Computed values

SrAg5(10-10) [P6/mmm]/BaMoO4(101) [I41/a] contact by r2SCAN+rVV10 with HSE06 band edges (remark: this method failed a lab check: a barrier's change between two metals on one substrate) → Schottky barrier Φ_n 0.332 eV, Schottky barrier Φ_p 5.19 eV
GaN/In0.125Al0.625Ga0.25N interface on a (10−10) GaN substrate by HSE06 + SOC → conduction band offset E_c(second layer) − E_c(first layer) 0.274 eV, computed band gap of the first layer 3.22 eV, computed band gap of the second layer 3.74 eV